Calculated properties

* reaction Mo(PhMe)* + O* → Mo(cyclo[C(CH2)CHCHCHCHCH])* + OH* on Mo(110): harmonic transition-state theory on r²SCAN+rVV10//rev-vdW-DF2 (remark: the same calculation in rev-vdW-DF2 missed its lab check on barriers; the barrier may be far too high, as the path may not begin at the reactant's lowest pose) log10 of the forward rate constant in s⁻¹ at 200 °C, per site at unit coverages -8.1, log10 of the forward rate constant in s⁻¹ at 300 °C, per site at unit coverages -4.5, log10 of the forward rate constant in s⁻¹ at 400 °C, per site at unit coverages -1.9, log₁₀(k_−1/s⁻¹), reverse step, per site with θ = 1 for each reacting adsorbate, T = 300 °C -1.7
* gaseous Sn(dmp)2, dmp: 3-dimethylaminopropyl: ωB97M-V//PBE0-D3(BJ) ground-state multiplicity 1